Calculated properties

## Ta2GaAg5 in P-4m2
GGA-PBEsol results
remark: doubtful: it includes the strain energy of another functional's geometry
E_mix (ref. TaGa₃ and TaAg₃, both I4/mmm): 21.36 meV/atom

## Ta2Ga3Ag3 in P-4m2
DFT-LDA results
remark: doubtful: it includes the strain energy of another functional's geometry
E_mix (ref. TaGa₃ and TaAg₃, both I4/mmm): 144.6 meV/atom